r2SCAN+rVV10 gives one CH4 molecule in amorphous-phase As$_2$Se$_3$ (at one cell's bottleneck, in a ring of 6 As and 5 Se atoms, centred 2.08 Å from the nearest atom of the undisturbed glass, closest contact H to As 2.60 Å, at the transition state) (remark: a learned potential made the glass; one of the path's saddles is unconfirmed, so the barrier may be too low; a lower path may be missing) a QTAIM charge of the molecule of -0.05 e, a longest intramolecular bond length of 1.092 angstrom, a greatest distance moved by any atom of the glass of 1.05 angstrom and a distortion energy of the glass matrix of 0.78 eV.
r2SCAN+rVV10 predicts that one triplet O2 molecule in amorphous-phase TiO$_2$ (at the saddle point of the hop through one cell's limiting aperture, centered 1.35 Å from the closest atom of the undeformed glass, nearest contact O–Ti 2.16 Å) (remark: a learned potential made the glass; bonds of the glass change; the search can miss sites where the gas takes an electron or reacts; what the saddle joins is unconfirmed; the gas is partly an ion, which semilocal DFT favours; some of the gas's spin passes to the glass; the barrier is only a lower bound for its path; a lower path may be missing; the top is approximate, as no saddle converged) has a QTAIM charge of the molecule of -0.49 e, a ratio of the molecule's spin magnetic moment to its gas-phase value of 0.69, a bond distance within the molecule of 1.310 angstrom, a greatest distance moved by any atom of the glass of 1.24 angstrom and a distortion energy of the glass matrix of 2.48 eV.